DFT results

HSE06 run on AuCaSn in Imm2, #44, structure optimized with r2SCAN, axes chosen so that c > b > a finished: ⟨vF⟩ = 7.42 ×10⁵ m/s